Q: What does PBE+D3(BJ) give for a sheet of WS2 (two layers, turned 180°, S over a hollow)?
A: The ionization energy is 5.26 eV.